DFT results

Formula  Symmetry  Theory  Remark  Result
Lu(NH3)Cl3  P-1  r2SCAN+rVV10  -  minimum N–H interatomic distance 1.02 Å; minimum H–Cl interatomic distance 2.32 Å; minimum Lu–N interatomic distance 2.34 Å; minimum Lu–Cl interatomic distance 2.49 Å
RbTl2F3  Pmc21, orthorhombic  r2SCAN+rVV10  -  F 2p PDOS per atom integrated over occupied states 5.7; band center ε_2p − E_VBM of occupied F states -2.55 eV
RuSi  Immm, orthorhombic  r2SCAN meta-GGA  -  minimum Ru–Si interatomic distance 2.43 Å; NN Si–Si separation 2.43 Å
Sr2Pd3Ag  R-3m  r2SCAN meta-GGA  metallic, and in good metals electrons carry most of the heat  electronic part of the thermal conductivity at 300 K derived from the electrical resistivity via the W–F law 58 W/m-K; Pugh's ratio B/G 2.55; longitudinal sound velocity 3.93 km s⁻¹; transverse elastic wave velocity vt 2.00 km s⁻¹; mean acoustic wave velocity 2.24 km s⁻¹; Debye temperature (ΘD) 241 K; minimum lattice contribution to the thermal conductivity 0.58 W/m-K